Relaxed structures from a DFT study of COOH adsorbed on Rh(211) precovered with 2.8 CH2CHCH2 per nm²

They can include metastable forms and reference structures, such as a clean host or a free molecule. Learned potentials proposed many of the starting structures, and made any amorphous part.

A slab (C10H16O2Rh72), relaxed in rev-vdW-DF2 with the first 36 atoms held:
100
Lattice="10.4379 0 0 -2.0876 10.227 0 0 0 25" pbc="T T F"
Rh 9.394 0.852 6
Rh 7.307 2.557 6
Rh 5.219 4.261 6
Rh 3.131 5.966 6
Rh 1.044 7.67 6
Rh -1.044 9.375 6
Rh 3.479 0 6.778
Rh 1.392 1.704 6.778
Rh -0.696 3.409 6.778
Rh 7.654 5.114 6.778
Rh 5.567 6.818 6.778
Rh 3.479 8.523 6.778
Rh 5.915 0.852 7.556
Rh 3.827 2.557 7.556
Rh 1.74 4.261 7.556
Rh -0.348 5.966 7.556
Rh 8.002 7.67 7.556
Rh 5.915 9.375 7.556
Rh 0 0 8.334
Rh 8.35 1.704 8.334
Rh 6.263 3.409 8.334
Rh 4.175 5.114 8.334
Rh 2.088 6.818 8.334
Rh 0 8.523 8.334
Rh 2.436 0.852 9.112
Rh 0.348 2.557 9.112
Rh 8.698 4.261 9.112
Rh 6.611 5.966 9.112
Rh 4.523 7.67 9.112
Rh 2.436 9.375 9.112
Rh 6.959 0 9.89
Rh 4.871 1.704 9.89
Rh 2.783 3.409 9.89
Rh 0.696 5.114 9.89
Rh -1.392 6.818 9.89
Rh 6.959 8.523 9.89
Rh 9.384 0.848 10.646
Rh -1.056 9.362 10.645
Rh 7.291 2.542 10.655
Rh 5.201 4.245 10.659
Rh 3.119 5.954 10.659
Rh 1.035 7.651 10.658
Rh 1.377 1.688 11.406
Rh 9.727 3.401 11.399
Rh 7.636 5.1 11.4
Rh 5.546 6.798 11.412
Rh 3.472 8.511 11.406
Rh 1.381 10.215 11.402
Rh 5.918 0.853 12.208
Rh 3.83 2.559 12.225
Rh 1.738 4.274 12.2
Rh -0.347 5.968 12.233
Rh 8.013 7.671 12.183
Rh 5.924 9.379 12.21
Rh 10.428 0 13.017
Rh 8.336 1.693 13.027
Rh 6.256 3.42 13.019
Rh 4.16 5.102 13.042
Rh 2.085 6.819 13.025
Rh 0.006 8.531 13.005
Rh 2.416 0.844 13.698
Rh 0.319 2.529 13.677
Rh 8.654 4.251 13.687
Rh 6.604 5.956 13.694
Rh 2.401 9.375 13.68
Rh 4.506 7.659 13.782
Rh 6.943 0.019 14.518
Rh 4.849 1.689 14.494
Rh 2.704 3.373 14.476
Rh 0.61 5.017 14.505
Rh -1.378 6.839 14.472
Rh 6.958 8.506 14.452
C 4.227 7.702 15.72
H 4.11 5.832 15.759
H 8.168 1.929 15.97
H -0.174 8.738 15.971
C 7.283 1.31 16.163
C -0.682 7.801 16.227
C 6.034 2.055 16.296
H 6.092 3.152 16.285
O 4.2 8.783 16.332
H 8.106 10.004 16.292
O 4.09 6.562 16.427
C 7.564 9.052 16.372
H -0.288 3.399 16.526
C 2.416 3.759 16.523
C 0.002 4.455 16.495
C 8.358 7.859 16.506
C 4.811 1.43 16.644
C 1.379 4.778 16.568
H 1.686 5.792 16.845
H -0.065 7.099 16.791
H 4.813 0.364 16.885
H 7.444 0.543 16.93
H 2.087 2.766 16.868
H -0.75 5.138 16.892
H 3.379 4.058 16.957
H 7.894 7.011 17.02
H 6.651 9.091 16.974
H 4.011 2.013 17.092

A slab (C10H16O2Rh72), relaxed in rev-vdW-DF2 with the first 36 atoms held:
100
Lattice="10.4379 0 0 -2.0876 10.227 0 0 0 25" pbc="T T F"
Rh 9.394 0.852 6
Rh 7.307 2.557 6
Rh 5.219 4.261 6
Rh 3.131 5.966 6
Rh 1.044 7.67 6
Rh -1.044 9.375 6
Rh 3.479 0 6.778
Rh 1.392 1.704 6.778
Rh -0.696 3.409 6.778
Rh 7.654 5.114 6.778
Rh 5.567 6.818 6.778
Rh 3.479 8.523 6.778
Rh 5.915 0.852 7.556
Rh 3.827 2.557 7.556
Rh 1.74 4.261 7.556
Rh -0.348 5.966 7.556
Rh 8.002 7.67 7.556
Rh 5.915 9.375 7.556
Rh 0 0 8.334
Rh 8.35 1.704 8.334
Rh 6.263 3.409 8.334
Rh 4.175 5.114 8.334
Rh 2.088 6.818 8.334
Rh 0 8.523 8.334
Rh 2.436 0.852 9.112
Rh 0.348 2.557 9.112
Rh 8.698 4.261 9.112
Rh 6.611 5.966 9.112
Rh 4.523 7.67 9.112
Rh 2.436 9.375 9.112
Rh 6.959 0 9.89
Rh 4.871 1.704 9.89
Rh 2.783 3.409 9.89
Rh 0.696 5.114 9.89
Rh -1.392 6.818 9.89
Rh 6.959 8.523 9.89
Rh 9.38 0.847 10.647
Rh -1.048 9.373 10.639
Rh 7.29 2.548 10.656
Rh 5.208 4.247 10.661
Rh 3.118 5.951 10.653
Rh 1.036 7.655 10.651
Rh 1.374 1.69 11.405
Rh 9.716 3.403 11.405
Rh 7.64 5.106 11.417
Rh 5.553 6.799 11.41
Rh 3.487 8.497 11.44
Rh 1.377 10.216 11.4
Rh 5.907 0.869 12.187
Rh 3.839 2.556 12.225
Rh 1.732 4.274 12.193
Rh -0.356 5.97 12.238
Rh 8.01 7.668 12.184
Rh 5.924 9.374 12.21
Rh 10.424 0.002 13.014
Rh 8.343 1.712 13.033
Rh 6.261 3.408 13.03
Rh 4.144 5.095 12.995
Rh 2.082 6.824 13.019
Rh 0.007 8.531 12.994
Rh 2.397 0.844 13.691
Rh 0.318 2.543 13.689
Rh 8.658 4.266 13.71
Rh 2.417 9.361 13.681
Rh 6.566 5.962 13.795
Rh 4.499 7.665 13.778
Rh 6.91 0.003 14.45
Rh 4.806 1.624 14.51
Rh 2.698 3.365 14.454
Rh 0.641 5.054 14.498
Rh -1.363 6.873 14.487
Rh 6.964 8.559 14.453
C 5.695 5.981 15.55
O 4.721 6.725 15.806
H -0.139 8.903 15.817
C -0.587 7.956 16.144
H 6.886 4.68 16.161
H 8.12 10.097 16.246
C 6.916 0.688 16.42
C 2.687 3.998 16.447
C 7.621 9.125 16.354
C 4.426 1.027 16.545
C 5.743 1.546 16.509
C 1.654 5.019 16.471
C 8.47 7.969 16.494
H 7.879 1.18 16.609
C 0.277 4.688 16.579
O 6.146 5.195 16.557
H 1.98 6.06 16.582
H 2.206 10.169 16.607
H 5.891 2.608 16.737
H 0.008 3.637 16.737
H 3.7 4.337 16.692
H 0.096 7.308 16.694
H 4.726 9.945 16.935
H 3.622 1.613 16.986
H 2.397 3.071 16.962
H -0.436 5.401 16.994
H 6.734 9.14 16.994
H 8.067 7.128 17.068

A slab (C10H16O2Rh72), relaxed in rev-vdW-DF2 with the first 36 atoms held:
100
Lattice="10.4379 0 0 -2.0876 10.227 0 0 0 25" pbc="T T F"
Rh 9.394 0.852 6
Rh 7.307 2.557 6
Rh 5.219 4.261 6
Rh 3.131 5.966 6
Rh 1.044 7.67 6
Rh -1.044 9.375 6
Rh 3.479 0 6.778
Rh 1.392 1.704 6.778
Rh -0.696 3.409 6.778
Rh 7.654 5.114 6.778
Rh 5.567 6.818 6.778
Rh 3.479 8.523 6.778
Rh 5.915 0.852 7.556
Rh 3.827 2.557 7.556
Rh 1.74 4.261 7.556
Rh -0.348 5.966 7.556
Rh 8.002 7.67 7.556
Rh 5.915 9.375 7.556
Rh 0 0 8.334
Rh 8.35 1.704 8.334
Rh 6.263 3.409 8.334
Rh 4.175 5.114 8.334
Rh 2.088 6.818 8.334
Rh 0 8.523 8.334
Rh 2.436 0.852 9.112
Rh 0.348 2.557 9.112
Rh 8.698 4.261 9.112
Rh 6.611 5.966 9.112
Rh 4.523 7.67 9.112
Rh 2.436 9.375 9.112
Rh 6.959 0 9.89
Rh 4.871 1.704 9.89
Rh 2.783 3.409 9.89
Rh 0.696 5.114 9.89
Rh -1.392 6.818 9.89
Rh 6.959 8.523 9.89
Rh 9.38 0.847 10.647
Rh -1.048 9.373 10.639
Rh 7.29 2.548 10.656
Rh 5.208 4.247 10.661
Rh 3.118 5.951 10.653
Rh 1.036 7.655 10.651
Rh 1.374 1.69 11.406
Rh 9.716 3.402 11.406
Rh 7.64 5.106 11.418
Rh 5.553 6.798 11.41
Rh 3.486 8.497 11.44
Rh 1.377 10.216 11.4
Rh 5.907 0.869 12.188
Rh 3.839 2.555 12.225
Rh 1.732 4.273 12.193
Rh -0.356 5.969 12.238
Rh 8.011 7.668 12.184
Rh 5.924 9.374 12.209
Rh 10.424 0.001 13.015
Rh 8.343 1.712 13.033
Rh 6.261 3.408 13.03
Rh 4.144 5.094 12.994
Rh 2.082 6.824 13.019
Rh 0.008 8.531 12.994
Rh 2.398 0.843 13.691
Rh 0.318 2.543 13.69
Rh 8.658 4.266 13.71
Rh 2.418 9.361 13.681
Rh 6.566 5.961 13.795
Rh 4.499 7.664 13.778
Rh 6.911 0.001 14.449
Rh 4.808 1.625 14.511
Rh 2.699 3.363 14.454
Rh 0.641 5.054 14.498
Rh -1.361 6.875 14.489
Rh 6.964 8.554 14.452
C 5.692 5.979 15.55
O 4.718 6.722 15.805
H -0.145 8.91 15.819
C -0.577 7.956 16.145
H 6.886 4.681 16.161
H 8.101 10.069 16.271
C 6.926 0.667 16.424
C 2.683 3.989 16.449
C 7.614 9.089 16.363
C 4.439 1.036 16.55
C 5.763 1.538 16.508
C 1.656 5.014 16.472
C 8.482 7.945 16.499
H 7.893 1.148 16.617
C 0.277 4.691 16.579
O 6.143 5.194 16.557
H 1.987 6.054 16.582
H 2.206 10.179 16.615
H 5.923 2.599 16.729
H 0.002 3.642 16.738
H 3.697 4.322 16.699
H 0.12 7.313 16.684
H 4.723 9.924 16.936
H 3.646 1.633 16.993
H 2.385 3.061 16.96
H -0.432 5.408 16.994
H 6.725 9.084 17
H 8.093 7.096 17.071

A slab (C10H16O2Rh72), relaxed in rev-vdW-DF2 with the first 36 atoms held:
100
Lattice="10.4379 0 0 -2.0876 10.227 0 0 0 25" pbc="T T F"
Rh 9.394 0.852 6
Rh 7.307 2.557 6
Rh 5.219 4.261 6
Rh 3.131 5.966 6
Rh 1.044 7.67 6
Rh -1.044 9.375 6
Rh 3.479 0 6.778
Rh 1.392 1.704 6.778
Rh -0.696 3.409 6.778
Rh 7.654 5.114 6.778
Rh 5.567 6.818 6.778
Rh 3.479 8.523 6.778
Rh 5.915 0.852 7.556
Rh 3.827 2.557 7.556
Rh 1.74 4.261 7.556
Rh -0.348 5.966 7.556
Rh 8.002 7.67 7.556
Rh 5.915 9.375 7.556
Rh 0 0 8.334
Rh 8.35 1.704 8.334
Rh 6.263 3.409 8.334
Rh 4.175 5.114 8.334
Rh 2.088 6.818 8.334
Rh 0 8.523 8.334
Rh 2.436 0.852 9.112
Rh 0.348 2.557 9.112
Rh 8.698 4.261 9.112
Rh 6.611 5.966 9.112
Rh 4.523 7.67 9.112
Rh 2.436 9.375 9.112
Rh 6.959 0 9.89
Rh 4.871 1.704 9.89
Rh 2.783 3.409 9.89
Rh 0.696 5.114 9.89
Rh -1.392 6.818 9.89
Rh 6.959 8.523 9.89
Rh 9.39 0.85 10.639
Rh 7.293 2.551 10.647
Rh 5.202 4.252 10.656
Rh 3.12 5.952 10.661
Rh 1.03 7.655 10.653
Rh -1.052 9.359 10.651
Rh 1.378 1.694 11.4
Rh 9.725 3.395 11.406
Rh 7.629 5.107 11.406
Rh 5.553 6.81 11.418
Rh 3.465 8.503 11.41
Rh 1.399 10.202 11.44
Rh 5.924 0.852 12.209
Rh 3.82 2.574 12.187
Rh 1.752 4.259 12.226
Rh -0.355 5.978 12.193
Rh 7.995 7.673 12.238
Rh 5.924 9.372 12.184
Rh 0.008 0.009 12.994
Rh 8.337 1.705 13.016
Rh 6.256 3.417 13.033
Rh 4.174 5.113 13.03
Rh 2.057 6.798 12.995
Rh -0.005 8.529 13.019
Rh 2.418 0.84 13.682
Rh 0.312 2.547 13.692
Rh 8.669 4.247 13.69
Rh 6.571 5.971 13.71
Rh 4.479 7.665 13.795
Rh 2.412 9.368 13.777
Rh 4.826 1.705 14.448
Rh 6.964 0.03 14.451
Rh 2.723 3.331 14.513
Rh 0.612 5.067 14.454
Rh 8.992 6.759 14.498
Rh 6.99 8.58 14.489
C 3.607 7.686 15.55
H 10.292 0.392 15.82
O 2.632 8.429 15.806
C 7.78 9.661 16.145
H 4.805 6.394 16.164
H 8.093 1.535 16.281
C 7.612 0.551 16.367
C 4.851 2.36 16.425
C 0.595 5.691 16.449
C 3.698 3.243 16.505
C -0.431 6.718 16.472
C 6.401 9.64 16.5
H 2.208 1.677 16.631
C 2.368 2.758 16.557
H 5.823 2.83 16.619
C 8.628 6.397 16.58
O 4.061 6.905 16.559
H -0.096 7.757 16.581
H 3.873 4.304 16.715
H 8.352 5.349 16.739
H 1.61 6.021 16.7
H 8.482 9.02 16.68
H 4.724 1.39 16.935
H 6.722 0.537 17.003
H 1.587 3.369 17.004
H 0.294 4.762 16.958
H 7.921 7.116 16.995
H 6.018 8.787 17.071

A slab (C10H16O2Rh72), relaxed in rev-vdW-DF2 with the first 36 atoms held:
100
Lattice="10.4379 0 0 -2.0876 10.227 0 0 0 25" pbc="T T F"
Rh 9.394 0.852 6
Rh 7.307 2.557 6
Rh 5.219 4.261 6
Rh 3.131 5.966 6
Rh 1.044 7.67 6
Rh -1.044 9.375 6
Rh 3.479 0 6.778
Rh 1.392 1.704 6.778
Rh -0.696 3.409 6.778
Rh 7.654 5.114 6.778
Rh 5.567 6.818 6.778
Rh 3.479 8.523 6.778
Rh 5.915 0.852 7.556
Rh 3.827 2.557 7.556
Rh 1.74 4.261 7.556
Rh -0.348 5.966 7.556
Rh 8.002 7.67 7.556
Rh 5.915 9.375 7.556
Rh 0 0 8.334
Rh 8.35 1.704 8.334
Rh 6.263 3.409 8.334
Rh 4.175 5.114 8.334
Rh 2.088 6.818 8.334
Rh 0 8.523 8.334
Rh 2.436 0.852 9.112
Rh 0.348 2.557 9.112
Rh 8.698 4.261 9.112
Rh 6.611 5.966 9.112
Rh 4.523 7.67 9.112
Rh 2.436 9.375 9.112
Rh 6.959 0 9.89
Rh 4.871 1.704 9.89
Rh 2.783 3.409 9.89
Rh 0.696 5.114 9.89
Rh -1.392 6.818 9.89
Rh 6.959 8.523 9.89
Rh 9.386 0.845 10.639
Rh 7.296 2.55 10.646
Rh 5.205 4.245 10.645
Rh -1.049 9.357 10.649
Rh 3.111 5.952 10.67
Rh 1.037 7.65 10.667
Rh 1.378 1.697 11.398
Rh 9.728 3.394 11.407
Rh 7.633 5.103 11.401
Rh 5.55 6.802 11.389
Rh 3.466 8.498 11.406
Rh 1.393 10.206 11.421
Rh 5.918 0.852 12.213
Rh 3.813 2.577 12.187
Rh 1.746 4.269 12.243
Rh -0.335 5.98 12.21
Rh 8.004 7.669 12.228
Rh 5.92 9.376 12.184
Rh 0.005 0.005 12.992
Rh 8.335 1.7 13.01
Rh 6.254 3.411 13.027
Rh 4.181 5.096 13.005
Rh -0.01 8.53 13.009
Rh 2.074 6.794 13.215
Rh 2.409 0.838 13.676
Rh 0.308 2.53 13.689
Rh 8.657 4.233 13.679
Rh 6.566 5.964 13.691
Rh 4.527 7.673 13.747
Rh 2.403 9.418 13.745
Rh 6.946 0.011 14.455
Rh 4.832 1.716 14.451
Rh 2.714 3.323 14.524
Rh 0.561 5.017 14.495
Rh 8.957 6.728 14.5
Rh 6.985 8.562 14.47
C 2.928 7.329 15.107
H 3.584 5.603 15.491
O 2.406 8.387 15.607
H 10.248 0.311 15.908
O 3.282 6.387 16.024
C 7.715 9.576 16.186
H 8.064 1.47 16.335
C 7.563 0.494 16.39
C 4.77 2.184 16.477
C 2.298 2.678 16.537
C 0.27 5.391 16.54
C 8.359 6.266 16.514
C 6.324 9.563 16.498
H 2.092 1.601 16.552
C 3.648 3.103 16.566
H 7.996 5.234 16.575
C -0.679 6.489 16.557
H 8.391 8.909 16.724
H 5.742 2.605 16.762
H -0.288 7.488 16.782
H 4.585 1.182 16.899
H 3.869 4.127 16.884
H -0.15 4.437 16.892
H 1.263 5.619 16.941
H 7.663 7.006 16.91
H 6.662 0.478 17.008
H 1.531 3.298 16.994
H 5.907 8.691 17.015
